First-principles data

compound, space group, system, method, remark, result
4H-SiC, -, "complex formed by an oxygen interstitial defect and aluminum at the silicon position, 4H polytype, charge +1, Cs symmetry, local vibrational mode: the highest of 4, mainly a stretch of C-O", DFT (r2SCAN), -, "Δω_harm (¹⁶O → ¹⁸O at the defect O) -28.2 cm⁻¹; Δν_harm (¹²C→¹³C, one C at 1.33 Å from defect O) -27.5 cm⁻¹"
ordered Hf0.5Zr0.5O2, #7, "complex formed by nitrogen at the oxygen position and magnesium at the hafnium position, polar orthorhombic phase, Hf and Zr in alternate (001) planes, charge +3, at a 3-fold site of O, C1 symmetry, local vibrational mode: the highest of 3", DFT (r2SCAN), "its lab check passed, but had no case like this", harmonic ¹⁴N → ¹⁵N isotope shift for the defect N atom -23.9 cm⁻¹
2H-WS2, #194, "complex formed by a tungsten-site vacancy and carbon at the sulfur position, 2H polytype, at the measured lattice, charge 0, C1 symmetry, local vibrational mode: the 2nd highest of 6, mainly a stretch of S-C", DFT (r2SCAN), -, harmonic isotope shift ν(¹³C) − ν(¹²C) for substitution of the defect C atom -25.0 cm⁻¹; harmonic frequency shift Δω for ³⁴S substituting for one ³²S at a distance of 1.79 Å from the defect's carbon -3.1 cm⁻¹
cubic Sc2O3, -, "complex formed by nitrogen at the oxygen position and fluorine at the oxygen position, charge 0, C1 symmetry, local vibrational mode: the only one, mainly a stretch of Sc-N", DFT (r2SCAN), "its lab check passed, but had no case like this; may lie within the host's longitudinal optical band", harmonic ¹⁴N → ¹⁵N isotope shift for the defect N atom -13.1 cm⁻¹